Calculated properties

At the LAK on r²SCAN geometries level, an O atom (bonded to 4 In; 3.77 Å from the defect) at an O vacancy (charge +2; the missing O was bonded to 1 In, 2 Ga and 1 Zn; nearest metals Ga at 2.1 Å, Ga at 2.2 Å, In at 2.5 Å, Zn at 2.8 Å and Ga at 3.7 Å) in low-density amorphous InGaZnO₄ (5.53 g/cm³) (remark: such values missed their lab check; a learned potential made the glass) shows a ¹⁷O quadrupole coupling constant (C_Q) of -0.94 MHz.